Computed values

* Zn2SnO4 (P4122), K on Sn's site: r2SCAN meta-GGA (remark: this charge state isn't settled) nearest-neighbour K–O distance, charge state +2 2.49 Å, displacement of K from the lattice site in charge state +2 1.79 Å, nearest-neighbour K–O distance, charge state +1 2.46 Å, displacement of K from the lattice site in charge state +1 1.73 Å, nearest-neighbour K–O distance, charge state 0 2.47 Å, displacement of K from the lattice site in charge state 0 1.66 Å
* α-Ga₂O₃, substitutional potassium on the gallium site (K_Ga): DD-RSH-CAM nearest-neighbour K–O distance, charge state -2 2.23 Å, displacement of K from the lattice site in charge state -2 0.40 Å
* HfZrO₄ (P-1), substitutional potassium on the hafnium site (K_Hf), atomically ordered alloy: DD-RSH-CAM nearest-neighbour K–O distance, charge state -3 2.32 Å, displacement of K from the lattice site in charge state -3 0.13 Å
* YAG (Y₃Al₅O₁₂) (Ia-3d), substitutional potassium on the yttrium site (K_Y): DD-RSH-CAM (remark: this charge state isn't settled) nearest-neighbour K–O distance, charge state +2 2.34 Å, displacement of K from the lattice site in charge state +2 0.35 Å
* cubic Sc2O3 (Ia-3), K on Sc's site, on the 8a site with 6 O neighbours at a mean 2.12 Å: r2SCAN meta-GGA nearest-neighbour K–O distance, charge state -1 2.43 Å, displacement of K from the lattice site in charge state -1 0.09 Å